DFT results

tulameenite (FePt2Cu), reaction: uptake_S; the RPA on a reaction (on r²SCAN's orbitals); energy released on reaction with solid S (RPA) 0.61 eV per S atom